| Compound | System | Theory | Remark | Result |
|---|---|---|---|---|
| gaseous WEtF5 | name: ethylpentafluorotungsten | binary-encounter-Bethe (BEB) theory on G0W0 levels//ωB97X-D3(BJ) | not checked against measurements | electron-impact total ionization cross section (TICS) at 12 eV 0.0544 Å²; electron-impact total ionization cross section (TICS) at 15 eV 0.483 Å²; electron-impact total ionization cross section (TICS) at 20 eV 3.03 Å²; electron-impact total ionization cross section (TICS) at 30 eV 7.98 Å²; electron-impact total ionization cross section (TICS) at 50 eV 12.9 Å²; electron-impact total ionization cross section (TICS) at 70 eV 14.8 Å² |
| gaseous ZrCl3(hfac) | name: trichloro(hexafluoroacetylacetonato)zirconium | binary-encounter-Bethe (BEB) theory on Hartree-Fock orbitals with an ωB97M-V threshold | not checked against measurements | electron-impact total ionization cross section (TICS) at 12 eV 0.122 Å²; electron-impact total ionization cross section (TICS) at 15 eV 1.60 Å²; electron-impact total ionization cross section (TICS) at 20 eV 5.71 Å²; electron-impact total ionization cross section (TICS) at 30 eV 13.6 Å²; electron-impact total ionization cross section (TICS) at 50 eV 22.0 Å²; electron-impact total ionization cross section (TICS) at 70 eV 25.1 Å² |
| gaseous GeH3(vinyl) | name: vinylgermane | binary-encounter-Bethe (BEB) theory on G0W0 levels//ωB97X-D3(BJ) | not checked against measurements | electron-impact total ionization cross section (TICS) at 12 eV 0.285 Å²; electron-impact total ionization cross section (TICS) at 15 eV 1.64 Å²; electron-impact total ionization cross section (TICS) at 20 eV 4.05 Å²; electron-impact total ionization cross section (TICS) at 30 eV 7.40 Å²; electron-impact total ionization cross section (TICS) at 50 eV 9.69 Å²; electron-impact total ionization cross section (TICS) at 70 eV 9.94 Å² |
| gaseous CoF(OH) | name: fluoro(hydroxo)cobalt | binary-encounter-Bethe (BEB) theory on G0W0 levels//ωB97X-D3(BJ) | not checked against measurements | electron-impact total ionization cross section (TICS) at 12 eV 0.0509 Å²; electron-impact total ionization cross section (TICS) at 15 eV 0.525 Å²; electron-impact total ionization cross section (TICS) at 20 eV 1.74 Å²; electron-impact total ionization cross section (TICS) at 30 eV 3.59 Å²; electron-impact total ionization cross section (TICS) at 50 eV 5.54 Å²; electron-impact total ionization cross section (TICS) at 70 eV 6.34 Å² |
| gaseous WO2(OEt)2 | name: diethoxodioxotungsten | binary-encounter-Bethe (BEB) theory on G0W0 levels//ωB97X-D3(BJ) | not checked against measurements | electron-impact total ionization cross section (TICS) at 12 eV 0.280 Å²; electron-impact total ionization cross section (TICS) at 15 eV 2.10 Å²; electron-impact total ionization cross section (TICS) at 20 eV 6.75 Å²; electron-impact total ionization cross section (TICS) at 30 eV 13.9 Å²; electron-impact total ionization cross section (TICS) at 50 eV 20.3 Å²; electron-impact total ionization cross section (TICS) at 70 eV 22.2 Å² |
| gaseous InCl3(CO) | name: carbonyltrichloroindium | binary-encounter-Bethe (BEB) theory on Hartree-Fock orbitals with an ωB97M-V threshold | not checked against measurements | electron-impact total ionization cross section (TICS) at 12 eV 0.0840 Å² |
| gaseous NiCl(OH) | name: chloro(hydroxo)nickel | binary-encounter-Bethe (BEB) theory on Hartree-Fock orbitals with an ωB97M-V threshold | not checked against measurements | electron-impact total ionization cross section (TICS) at 12 eV 0.0194 Å²; electron-impact total ionization cross section (TICS) at 15 eV 0.809 Å² |
| gaseous Al(SiH3)Cl2 | name: dichloro(silyl)aluminium | binary-encounter-Bethe (BEB) theory on G0W0 levels//ωB97X-D3(BJ) | not checked against measurements | electron-impact total ionization cross section (TICS) at 12 eV 0.219 Å²; electron-impact total ionization cross section (TICS) at 15 eV 2.18 Å²; electron-impact total ionization cross section (TICS) at 20 eV 6.01 Å²; electron-impact total ionization cross section (TICS) at 30 eV 10.8 Å²; electron-impact total ionization cross section (TICS) at 50 eV 14.0 Å²; electron-impact total ionization cross section (TICS) at 70 eV 14.2 Å² |